Relaxed structures from a DFT study of Be on Ga's site at the As core of the Lomer edge dislocation in GaAs (F-43m)

They can include metastable forms and reference structures, such as a clean host or a free molecule. Learned potentials proposed many of the starting structures, and made any amorphous part.

The defect in the dipole's cell (As280BeGa279, charge -1), relaxed in r2SCAN:
560
Lattice="19.9079 -20.1493 -2.0116 19.9108 20.1493 1.9971 0 0 16.0337" pbc="T T T"
Ga 19.949 -18.003 -0.007
As 22.044 -16.564 -0.008
As 18.071 -16.514 -0.008
Ga 24.437 -12.279 -0.009
Ga 20.442 -12.249 -0.008
Ga 16.545 -12.145 -0.006
Ga 12.631 -11.983 -0.005
As 26.514 -10.878 -0.009
As 18.532 -10.755 -0.006
As 22.455 -10.811 -0.009
As 10.615 -10.677 -0.004
As 14.638 -10.681 -0.006
Ga 8.632 -6.676 -0.003
Ga 12.598 -6.675 -0.005
Ga 16.499 -6.564 -0.006
Ga 20.373 -6.474 -0.008
Ga 24.393 -6.46 -0.008
Ga 28.515 -6.34 -0.001
Ga 32.534 -6.34 -0.002
As 10.615 -5.363 -0.004
As 6.727 -5.224 -0.003
As 14.504 -5.225 -0.005
As 18.357 -5.038 -0.007
As 22.323 -5.027 -0.008
As 26.369 -4.972 -0.002
As 34.681 -4.972 -0.004
Ga 9.398 -1.237 -0.004
Ga 11.833 -1.238 -0.004
Ga 5.552 -0.821 -0.001
Ga 15.678 -0.821 -0.006
Ga 1.537 -0.742 0
Ga 19.694 -0.741 -0.007
Ga 23.737 -0.699 -0.003
Ga 27.841 -0.668 0.037
Ga 33.209 -0.667 0.035
Ga 37.314 -0.699 -0.008
As 30.524 -4.786 0.112
As 19.552 -19.404 1.996
Ga 18.291 -15.099 1.996
Ga 22.26 -15.14 1.996
As 20.328 -13.673 1.996
As 24.348 -13.734 1.995
As 16.475 -13.522 1.998
Ga 18.533 -9.36 1.998
Ga 22.461 -9.363 1.995
Ga 26.512 -9.381 1.994
Ga 30.525 -9.388 1.993
Ga 10.615 -9.334 2
Ga 14.627 -9.335 1.998
As 8.606 -8.018 2.001
As 12.624 -8.018 1.999
As 16.579 -7.934 1.998
As 20.473 -7.899 1.996
As 24.469 -7.925 1.994
As 28.516 -7.863 1.994
Ga 10.615 -4.029 2
Ga 6.844 -3.862 2.001
Ga 14.388 -3.863 1.999
Ga 18.164 -3.624 1.997
Ga 22.14 -3.593 1.996
Ga 26.264 -3.491 1.994
Ga 34.787 -3.491 1.992
Be 30.524 -3.442 1.993
As 8.791 -2.512 2
As 12.44 -2.514 2
As 5.119 -2.214 2.002
As 16.112 -2.214 1.998
As 20.052 -2.148 1.997
As 24.068 -2.122 1.995
As 28.318 -2.093 1.994
As 32.733 -2.092 1.992
As 36.982 -2.121 1.991
Ga 8.183 1.912 2.002
Ga 13.048 1.912 1.999
Ga 4.054 2.1 2.003
Ga 17.178 2.1 1.997
Ga 21.191 2.146 1.996
Ga 25.13 2.195 1.996
Ga 35.922 2.196 1.99
Ga 28.793 2.669 1.994
Ga 32.258 2.67 1.993
As 10.616 3.11 2
As 6.241 3.47 2.002
As 14.991 3.469 1.999
As 19.096 3.585 1.997
As 23.07 3.634 1.996
As 26.77 3.925 1.994
As 34.281 3.925 1.992
As 30.526 4.269 1.993
Ga 8.603 7.725 2.001
Ga 12.63 7.725 2
Ga 16.705 7.87 1.998
Ga 20.7 7.9 1.997
Ga 24.596 8.004 1.995
Ga 28.511 8.166 1.994
As 10.617 9.249 2.001
As 14.627 9.271 2
As 18.686 9.338 1.998
As 22.609 9.394 1.996
As 26.503 9.468 1.995
Ga 24.642 13.585 1.995
Ga 16.749 13.689 2.001
Ga 20.768 13.675 1.997
As 18.818 15.122 1.998
As 22.784 15.111 1.996
As 30.525 -4.786 3.875
Ga 33.211 -0.666 3.95
Ga 19.948 -18.004 3.999
As 22.043 -16.564 4
As 18.069 -16.515 3.999
Ga 24.437 -12.279 3.999
Ga 20.442 -12.249 4
Ga 16.545 -12.145 4.002
Ga 12.63 -11.983 4.003
As 26.514 -10.878 3.997
As 18.532 -10.755 4.002
As 22.455 -10.811 3.999
As 10.615 -10.677 4.004
As 14.637 -10.681 4.003
Ga 8.632 -6.676 4.005
Ga 12.598 -6.675 4.003
Ga 16.499 -6.564 4.003
Ga 20.373 -6.474 4
Ga 24.393 -6.46 3.997
Ga 28.516 -6.339 3.987
Ga 32.534 -6.34 3.986
As 10.615 -5.363 4.004
As 6.726 -5.224 4.005
As 14.504 -5.225 4.003
As 18.357 -5.038 4.001
As 22.323 -5.027 3.999
As 26.369 -4.972 3.99
As 34.681 -4.972 3.988
Ga 9.399 -1.237 4.004
Ga 11.833 -1.238 4.004
Ga 5.552 -0.821 4.006
Ga 15.678 -0.821 4.002
Ga 1.537 -0.742 4.007
Ga 19.694 -0.742 4
Ga 23.737 -0.699 3.994
Ga 27.84 -0.667 3.951
Ga 37.314 -0.699 3.989
As 7.75 0.53 4.006
As 13.48 0.53 4.003
As 3.677 0.695 4.007
As 17.554 0.696 4.001
As 21.588 0.745 4
As 25.637 0.808 3.995
As 35.415 0.809 3.989
As 29.281 1.325 3.994
As 31.77 1.326 3.993
Ga 10.616 4.638 4.004
Ga 6.405 4.914 4.006
Ga 14.828 4.913 4.003
Ga 18.881 5.01 4.001
Ga 22.85 5.05 4
Ga 26.68 5.298 3.997
Ga 34.372 5.299 3.994
Ga 30.526 5.569 3.996
As 8.582 6.218 4.005
As 12.65 6.217 4.004
As 16.792 6.415 4.002
As 20.813 6.476 4.001
As 24.666 6.627 3.999
As 28.517 6.832 3.998
As 32.535 6.832 3.996
Ga 14.63 10.767 4.003
Ga 18.681 10.786 4.002
Ga 22.609 10.789 4
Ga 26.514 10.814 3.999
As 16.673 12.223 4.003
As 20.668 12.25 4.001
As 24.563 12.215 3.999
As 12.626 12.286 4.004
Ga 22.978 16.525 4.001
Ga 19.003 16.557 4.002
As 21.09 18.001 4.001
Ga 30.525 -3.398 5.944
As 19.552 -19.404 6.005
Ga 18.29 -15.099 6.004
Ga 22.259 -15.14 6.004
As 20.328 -13.674 6.004
As 24.347 -13.734 6.003
As 16.474 -13.522 6.006
Ga 18.532 -9.361 6.006
Ga 22.46 -9.364 6.003
Ga 26.511 -9.382 5.998
Ga 30.525 -9.391 6
Ga 10.615 -9.334 6.009
Ga 14.627 -9.335 6.007
As 8.606 -8.018 6.01
As 12.624 -8.018 6.008
As 16.578 -7.934 6.007
As 20.472 -7.9 6.004
As 24.468 -7.925 6
As 28.518 -7.86 5.988
Ga 10.615 -4.03 6.008
Ga 6.844 -3.863 6.009
Ga 14.388 -3.863 6.008
Ga 18.163 -3.624 6.005
Ga 22.136 -3.595 6.002
Ga 26.232 -3.521 5.994
Ga 34.819 -3.522 5.992
As 8.791 -2.512 6.008
As 12.44 -2.513 6.009
As 5.12 -2.214 6.011
As 16.111 -2.214 6.006
As 20.05 -2.148 6.005
As 24.063 -2.118 6.001
As 36.987 -2.118 5.996
As 28.231 -2.029 5.991
As 32.82 -2.029 5.99
Ga 8.183 1.912 6.01
Ga 13.049 1.912 6.007
Ga 4.053 2.1 6.011
Ga 17.179 2.1 6.005
Ga 21.192 2.145 6.003
Ga 25.133 2.194 5.996
Ga 35.919 2.195 5.99
Ga 28.792 2.668 5.993
Ga 32.259 2.668 5.993
As 10.616 3.11 6.008
As 6.241 3.47 6.01
As 14.991 3.469 6.007
As 19.097 3.585 6.006
As 23.071 3.633 6.003
As 26.771 3.925 6.001
As 34.28 3.926 5.999
As 30.526 4.267 5.998
Ga 8.603 7.725 6.009
Ga 12.63 7.725 6.008
Ga 16.705 7.87 6.006
Ga 20.7 7.9 6.005
Ga 24.596 8.004 6.003
Ga 28.511 8.166 6.002
As 10.617 9.249 6.008
As 14.627 9.271 6.006
As 18.686 9.338 6.006
As 22.61 9.394 6.004
As 26.503 9.468 6.003
Ga 24.642 13.585 6.003
Ga 16.749 13.689 6.005
Ga 20.768 13.675 6.005
As 18.818 15.122 6.005
As 22.784 15.111 6.004
Ga 19.948 -18.004 8.01
As 22.043 -16.564 8.008
As 18.07 -16.514 8.009
Ga 24.436 -12.279 8.006
Ga 20.441 -12.25 8.009
Ga 16.545 -12.145 8.011
Ga 12.63 -11.985 8.012
As 26.514 -10.877 8.003
As 18.531 -10.756 8.01
As 22.454 -10.811 8.007
As 10.615 -10.677 8.013
As 14.637 -10.682 8.011
Ga 8.632 -6.676 8.014
Ga 12.598 -6.675 8.012
Ga 16.499 -6.564 8.011
Ga 20.371 -6.475 8.008
Ga 24.384 -6.466 8.006
Ga 28.475 -6.379 8.001
Ga 32.575 -6.379 8
As 10.615 -5.363 8.013
As 6.727 -5.224 8.014
As 14.504 -5.225 8.012
As 18.356 -5.038 8.009
As 22.321 -5.027 8.007
As 26.361 -4.974 8.004
As 34.689 -4.975 8.002
As 30.525 -4.853 7.99
Ga 9.398 -1.237 8.012
Ga 11.833 -1.238 8.013
Ga 5.552 -0.821 8.015
Ga 15.679 -0.821 8.01
Ga 1.538 -0.742 8.015
Ga 19.694 -0.742 8.009
Ga 23.732 -0.702 8.005
Ga 37.318 -0.702 8.001
Ga 27.826 -0.635 7.997
Ga 33.225 -0.634 7.995
As 7.75 0.53 8.014
As 13.481 0.53 8.011
As 3.676 0.695 8.016
As 17.555 0.696 8.009
As 21.588 0.745 8.008
As 25.627 0.813 8.006
As 35.424 0.814 8
As 29.282 1.338 8.004
As 31.769 1.338 8.004
Ga 10.616 4.637 8.013
Ga 6.404 4.913 8.014
Ga 14.829 4.913 8.011
Ga 18.882 5.009 8.01
Ga 22.851 5.049 8.008
Ga 26.68 5.298 8.005
Ga 34.371 5.299 8.003
Ga 30.526 5.567 8.002
As 8.582 6.217 8.013
As 12.65 6.217 8.012
As 16.793 6.414 8.01
As 20.813 6.475 8.009
As 24.666 6.627 8.007
As 28.517 6.831 8.006
As 32.534 6.831 8.004
Ga 14.631 10.767 8.007
Ga 18.682 10.785 8.01
Ga 22.609 10.789 8.008
Ga 26.514 10.813 8.008
As 16.674 12.224 8.009
As 20.669 12.249 8.009
As 24.563 12.215 8.007
As 12.624 12.289 7.998
Ga 22.979 16.525 8.009
Ga 19.006 16.555 8.008
As 21.091 18.001 8.009
As 19.552 -19.404 10.014
Ga 18.29 -15.1 10.015
Ga 22.259 -15.14 10.013
As 20.327 -13.674 10.013
As 24.348 -13.733 10.011
As 16.474 -13.522 10.015
Ga 18.532 -9.361 10.014
Ga 22.458 -9.365 10.012
Ga 26.505 -9.39 10.011
Ga 30.525 -9.399 10.01
Ga 10.615 -9.334 10.017
Ga 14.627 -9.335 10.015
As 8.606 -8.018 10.018
As 12.624 -8.018 10.016
As 16.578 -7.935 10.015
As 20.472 -7.9 10.013
As 24.466 -7.927 10.011
As 28.513 -7.872 10.01
Ga 10.615 -4.03 10.017
Ga 6.844 -3.863 10.018
Ga 14.388 -3.863 10.016
Ga 18.162 -3.625 10.014
Ga 22.135 -3.596 10.012
Ga 26.227 -3.524 10.011
Ga 34.824 -3.524 10.009
Ga 30.526 -3.372 10.009
As 8.791 -2.512 10.017
As 12.44 -2.513 10.017
As 5.12 -2.214 10.019
As 16.111 -2.214 10.014
As 20.05 -2.148 10.014
As 24.062 -2.118 10.012
As 36.988 -2.118 10.007
As 28.226 -2.026 10.011
As 32.824 -2.026 10.009
Ga 8.183 1.912 10.019
Ga 13.049 1.912 10.015
Ga 4.053 2.099 10.02
Ga 17.179 2.099 10.014
Ga 21.192 2.145 10.013
Ga 25.131 2.198 10.013
Ga 35.92 2.198 10.007
Ga 28.793 2.673 10.011
Ga 32.259 2.673 10.009
As 10.616 3.109 10.017
As 6.24 3.469 10.018
As 14.991 3.469 10.015
As 19.097 3.585 10.014
As 23.07 3.634 10.013
As 26.771 3.927 10.011
As 34.281 3.928 10.009
As 30.526 4.272 10.01
Ga 8.602 7.724 10.017
Ga 12.631 7.724 10.016
Ga 16.705 7.87 10.014
Ga 20.7 7.899 10.013
Ga 24.596 8.004 10.012
Ga 28.512 8.164 10.011
As 10.617 9.248 10.015
As 14.627 9.272 10.012
As 18.687 9.337 10.014
As 22.61 9.394 10.012
As 26.504 9.467 10.012
Ga 24.643 13.585 10.012
Ga 16.758 13.682 10.014
Ga 20.77 13.674 10.014
As 18.821 15.123 10.013
As 22.785 15.111 10.013
Ga 19.948 -18.004 12.02
As 22.043 -16.564 12.017
As 18.069 -16.516 12.019
Ga 24.436 -12.279 12.017
Ga 20.442 -12.249 12.018
Ga 16.545 -12.145 12.019
Ga 12.63 -11.983 12.021
As 26.514 -10.877 12.018
As 18.532 -10.755 12.019
As 22.455 -10.811 12.017
As 10.615 -10.677 12.021
As 14.637 -10.681 12.02
Ga 8.632 -6.676 12.022
Ga 12.598 -6.675 12.02
Ga 16.499 -6.565 12.019
Ga 20.371 -6.475 12.017
Ga 24.384 -6.466 12.017
Ga 28.475 -6.379 12.019
Ga 32.575 -6.379 12.018
As 10.615 -5.363 12.021
As 6.727 -5.225 12.022
As 14.504 -5.225 12.02
As 18.356 -5.038 12.018
As 22.321 -5.027 12.017
As 26.361 -4.974 12.018
As 34.689 -4.975 12.016
As 30.525 -4.854 12.029
Ga 9.398 -1.237 12.021
Ga 11.833 -1.238 12.021
Ga 5.552 -0.822 12.024
Ga 15.679 -0.821 12.019
Ga 1.538 -0.742 12.025
Ga 19.694 -0.742 12.018
Ga 23.733 -0.702 12.019
Ga 37.318 -0.702 12.014
Ga 27.826 -0.635 12.025
Ga 33.225 -0.634 12.023
As 7.75 0.53 12.023
As 13.481 0.53 12.02
As 3.676 0.695 12.025
As 17.555 0.696 12.018
As 21.588 0.745 12.018
As 25.627 0.813 12.019
As 35.424 0.814 12.013
As 29.282 1.337 12.016
As 31.769 1.338 12.015
Ga 10.616 4.637 12.021
Ga 6.404 4.913 12.023
Ga 14.829 4.913 12.02
Ga 18.882 5.01 12.019
Ga 22.851 5.049 12.019
Ga 26.681 5.298 12.017
Ga 34.371 5.299 12.015
Ga 30.526 5.567 12.018
As 8.582 6.217 12.022
As 12.65 6.217 12.021
As 16.792 6.415 12.019
As 20.813 6.475 12.018
As 24.666 6.626 12.016
As 28.517 6.831 12.016
As 32.534 6.831 12.014
Ga 14.637 10.759 12.02
Ga 18.683 10.784 12.019
Ga 22.61 10.788 12.016
Ga 26.514 10.813 12.016
As 16.675 12.222 12.02
As 20.669 12.249 12.018
As 24.563 12.215 12.016
As 12.629 12.277 12.021
Ga 22.979 16.524 12.017
Ga 19.008 16.553 12.019
As 21.091 18.001 12.018
As 19.552 -19.404 14.023
Ga 18.291 -15.099 14.023
Ga 22.259 -15.14 14.021
As 20.328 -13.673 14.021
As 24.348 -13.734 14.02
As 16.475 -13.522 14.024
Ga 18.532 -9.361 14.023
Ga 22.46 -9.363 14.021
Ga 26.511 -9.382 14.023
Ga 30.525 -9.391 14.019
Ga 10.615 -9.334 14.026
Ga 14.627 -9.335 14.024
As 8.606 -8.018 14.026
As 12.624 -8.018 14.024
As 16.578 -7.934 14.024
As 20.472 -7.899 14.022
As 24.468 -7.925 14.022
As 28.517 -7.861 14.032
Ga 10.615 -4.03 14.025
Ga 6.844 -3.863 14.026
Ga 14.387 -3.863 14.025
Ga 18.163 -3.624 14.022
Ga 22.136 -3.595 14.023
Ga 26.231 -3.522 14.028
Ga 34.819 -3.522 14.026
As 8.791 -2.512 14.025
As 12.44 -2.513 14.026
As 5.12 -2.214 14.028
As 16.111 -2.214 14.023
As 20.05 -2.148 14.023
As 24.063 -2.118 14.023
As 36.987 -2.118 14.019
As 28.231 -2.03 14.03
As 32.82 -2.029 14.028
Ga 8.183 1.912 14.027
Ga 13.049 1.912 14.024
Ga 4.053 2.099 14.029
Ga 17.179 2.1 14.022
Ga 21.193 2.145 14.023
Ga 25.134 2.194 14.03
Ga 35.918 2.194 14.024
Ga 28.792 2.667 14.027
Ga 32.259 2.667 14.026
As 10.615 3.11 14.025
As 6.24 3.47 14.027
As 14.991 3.469 14.024
As 19.097 3.585 14.023
As 23.072 3.633 14.023
As 26.772 3.925 14.021
As 34.28 3.926 14.019
As 30.526 4.267 14.022
Ga 8.602 7.724 14.026
Ga 12.631 7.724 14.025
Ga 16.705 7.87 14.024
Ga 20.7 7.9 14.022
Ga 24.596 8.004 14.021
Ga 28.511 8.166 14.02
As 10.617 9.248 14.028
As 14.627 9.272 14.027
As 18.686 9.338 14.024
As 22.61 9.394 14.021
As 26.504 9.468 14.02
Ga 24.643 13.585 14.02
Ga 16.758 13.682 14.025
Ga 20.77 13.674 14.023
As 18.82 15.123 14.024
As 22.785 15.111 14.022
Ga 30.525 -3.4 14.074
As 7.75 0.53 16.031
As 13.48 0.53 16.028
As 3.676 0.695 16.033
As 17.554 0.696 16.026
As 21.588 0.745 16.026
As 25.637 0.807 16.031
As 35.414 0.808 16.026
As 29.281 1.325 16.027
As 31.77 1.326 16.026
Ga 10.616 4.637 16.029
Ga 6.404 4.913 16.031
Ga 14.828 4.913 16.028
Ga 18.882 5.009 16.027
Ga 22.85 5.05 16.027
Ga 26.68 5.298 16.025
Ga 34.371 5.299 16.023
Ga 30.526 5.569 16.024
As 8.582 6.217 16.031
As 12.65 6.217 16.029
As 16.793 6.414 16.028
As 20.813 6.476 16.026
As 24.666 6.627 16.024
As 28.517 6.832 16.024
As 32.535 6.832 16.022
Ga 14.631 10.767 16.033
Ga 18.682 10.785 16.028
Ga 22.609 10.789 16.025
Ga 26.514 10.814 16.024
As 16.674 12.224 16.031
As 20.668 12.249 16.027
As 24.563 12.215 16.024
As 12.624 12.288 16.043
Ga 22.979 16.525 16.026
Ga 19.006 16.555 16.029
As 21.091 18.001 16.026
